First-principles data

## teepleite (Na2H4BO4Cl), tellurium substitutional on chlorine (TeCl), sublattice concentration 1/4
GGA-PBEsol results
substitutional energy: 4.26 eV

## Ti3Co2Cu3 [P-62m], Ag substituting for Cu, 1 in 9
HSE results
substitutional energy: 0.26 eV

## SrMg6Ge2 [P4/mmm], zinc substitutional on germanium (ZnGe), sublattice concentration 1/8
PET-OMAD-S (machine-learned potential) results
substitutional energy: 0.66 eV

## WCrMn4 [F-43m], copper substitutional on chromium (CuCr), sublattice concentration 1/4
LDA results
remark: doubtful: it includes the strain energy of another functional's geometry
substitutional energy: 0.52 eV